Calculated properties

Q: What does r²SCAN give for AsS (Cmc21) (at 4.5 GPa)?
A: The near-Fermi-level density of states (DOS, window half-width ≈ 0.4 eV) is 0.321 states/eV per atom.

Q: What does OFR2 give for Hf2Ni4ZnGa (P-3m1)?
A: The calculated E<sub>g</sub> is 0.0 eV.

Task: estimate the MS1 result for tetragonal Ir-Co-Al compound IrCoAl<sub>2</sub> (P4/mmm) ((001) plane strained biaxially by +1%).
Answer: mean atomic volume 13 A^3/atom

Q: What does vdW-DF-cx give for cubic Pb<sub>2</sub>CdSeO<sub>6</sub> (Fm-3m)?
A: The formation energy is -0.8 eV atom⁻¹.

Q: What does LDA give for Fe2CoNi (P4/mmm) (-4.5% biaxial strain in the (110) plane, other dimensions held)?
A: The magnetic moment is 1.9 μB per atom.

Task: estimate the AM05 result for hexagonal ScMnGe (scandium manganese germanide) (P-62m).
Answer: near-Fermi-level density of states (DOS, window half-width ≈ 0.2 eV) 0.532 states/eV per atom, near-E<sub>F</sub> spin polarization -21.38 % and highest spin magnetic moment among all atomic sites 2.206 Bohr magnetons

Q: What does PET-OMat-S (machine-learned potential) give for cubic Cr-Fe-Pd compound CrFe<sub>2</sub>Pd (Fm-3m) (remark: not the ground state)?
A: The formation energy is 0.2 eV atom⁻¹.

Q: What does r²SCAN give for NiVO4 (C2/m)?
A: The mean atomic volume is 11 A^3/atom.

Q: What does r²SCAN give for rhombohedral ordered Cd<sub>0.6</sub>Hg<sub>0.4</sub>S<sub>0.2</sub>Te<sub>0.8</sub> (R3m)?
A: The mean atomic volume is 33 A^3/atom.

Task: estimate the HSE06 result for monoclinic Tl<sub>2</sub>PbZn<sub>2</sub>S<sub>4</sub> (thallium lead zinc sulfide) (C2/m).
Answer: calculated E<sub>g</sub> 1.9 eV

Task: estimate the r²SCAN result for monoclinic KLaTi<sub>2</sub>O<sub>6</sub> (potassium lanthanum titanium oxide) (C2/m).
Answer: mean atomic volume 17 A^3/atom

Task: estimate the rVV10 result for monoclinic C<sub>4</sub>MnNS<sub>5</sub> (C2/c) (at p = 4 GPa) (remark: doubtful).
Answer: conduction-band effective mass 2.44 mₑ

Q: What does PET-MAD-S 1.6 (machine-learned potential) give for NiCo3Ge3Si (R3) (-2.4% biaxial strain in the (10-10) plane)?
A: The mean atomic volume is 11 A^3/atom.

Q: What does SCAN0 give for C4H10N4O2 (P21/c) (+1.8% shear strain between [010] and [001])?
A: The calculated minimum vertical band gap is 6.753 eV.

Task: estimate the DD-r2SCANH result for tetragonal BeGa<sub>2</sub>SiN<sub>4</sub> (I-42m).
Answer: calculated E<sub>g</sub> 5.4 eV

Task: estimate the N12 result for tetragonal niobium tetratelluride (NbTe<sub>4</sub>) (P4/mcc) ((100) plane strained biaxially by +1.5%).
Answer: strain energy E<sub>s</sub> 2.640 meV per atom and mean in-plane normal stress in the tension-positive convention 1.271 GPa